Density, by material and method

### Mn4N (Pm-3m)
| source | value | notes |
|---|---|---|
| DFT (PBEsol) | 7.756 g/cm³ | calculated |
| measured | 6.789 g/cm³ | X-ray density |
| measured | 6.76 g/cm³ | X-ray |

### Zr2SnC MAX phase (P63/mmc)
| source | value | notes |
|---|---|---|
| DFT (PBEsol) | 7.39 g/cm³ | calculated |
| r2SCAN meta-GGA | 7.19 g/cm³ | calculated |
| DFT (PBE) | 7.159 g/cm³ | calculated |
| r2SCAN+rVV10 | 7.25 g/cm³ | calculated |
| measured | 7.16 g/cm³ | 211 MAX phase, theoretical density from lattice parameters |
| measured | 7.2 g/cm³ | theoretical density from lattice parameters |

### rutile-type OsO2
| source | value | notes |
|---|---|---|
| HSE06 hybrid DFT | 11.49 g/cm³ | calculated |
| rev-vdW-DF2 | 11.45 g/cm³ | calculated |
| r2SCAN meta-GGA | 11.59 g/cm³ | calculated |
| DFT (PBEsol) | 11.56 g/cm³ | calculated |
| DFT (PBE) | 11.32 g/cm³ | calculated |
| measured | 11.4 g/cm³ | tetragonal, 298 K |
| measured | 11.37 g/cm³ | tetragonal, 294 K |
| measured | 11.44 g/cm³ | rutile, X-ray density |

### Pu3Co (Cmcm)
| source | value | notes |
|---|---|---|
| r2SCAN meta-GGA | 13.97 g/cm³ | calculated |
| measured | 14.76 g/cm³ | orthorhombic, X-ray density |